δ-NbNi3, (010) facet, outermost layer half a plane of Ni, subsurface NbNi / DFT-r2SCAN / perpendicular relaxation of the outermost nickel atoms away from the slab's central plane: -0.22 Å
Cu2Si (space group Immm), (001) surface, ending in half a plane of Si over Cu / DFT-r2SCAN / perpendicular relaxation of the outermost silicon atoms away from the slab's central plane: -0.15 Å
silver zinc gallium oxide (AgZn2GaO4) (space group I-42m, no. 121), (001) facet, outermost layer half a plane of Zn, subsurface 2 O / DFT-r2SCAN / perpendicular relaxation of the outermost zinc atoms away from the slab's central plane: -0.67 Å
Ca-Rh compound Ca13Rh2 (space group P-1, no. 2), (10-3) facet, outermost layer Ca13Rh2, subsurface Ca13Rh2 / DFT-r2SCAN / perpendicular relaxation of the outermost rhodium atoms away from the slab's central plane: -0.23 Å
AgC6F5 (space group Cmcm, no. 63), (110) facet, outermost layer F, subsurface F, C, CF and C / r²SCAN+rVV10 / perpendicular relaxation of the outermost fluorine atoms away from the slab's central plane: -0.01 Å
Mg2Rh3Zn (space group Cmmm), (010) surface, ending in MgRh over RhZn / DFT-r2SCAN / perpendicular relaxation of the outermost rhodium atoms away from the slab's central plane: -0.17 Å / perpendicular relaxation of the outermost magnesium atoms away from the slab's central plane: 0.16 Å
holmium vanadium oxide (HoVO4) (space group I41/amd, no. 141), (100) facet, outermost layer O, subsurface HoVO2 / DFT-r2SCAN / perpendicular relaxation of the outermost oxygen atoms away from the slab's central plane: -0.06 Å
La-Ir-Pt-Al compound LaIrPtAl2 (space group P4/nmm, no. 129), (100) facet, outermost layer LaIrPtAl2, subsurface LaIrPtAl2 / DFT-r2SCAN / perpendicular relaxation of the outermost lanthanum atoms away from the slab's central plane: 0.00 Å / perpendicular relaxation of the outermost iridium atoms away from the slab's central plane: -0.19 Å / perpendicular relaxation of the outermost platinum atoms away from the slab's central plane: -0.12 Å